Simulation summary

Calculations on Zr₂TaRu₆In₃ (Cmmm) with r²SCAN yield a mass density of 10.98 g/cc, an average nearest-neighbor distance of 2.744 angstrom, a unit-cell edge length a of 4.554 angstrom, a unit cell dimension b of 13.67 angstrom, a unit-cell parameter c of 6.390 angstrom and a mean Ta–neighbor distance (8 nearest neighbors) of 2.733 angstrom. With N12, we obtain for Pb₂HfO₄ (P4₂/mbc) (remark: doubtful: it includes the strain energy of another functional's geometry) an enthalpy of formation of -2.13 eV/atom.